IrRh2In4 (space group R-3m), (10-11) surface, 11.5 Å film / optB88-vdW / vacuum work function: 4.17 eV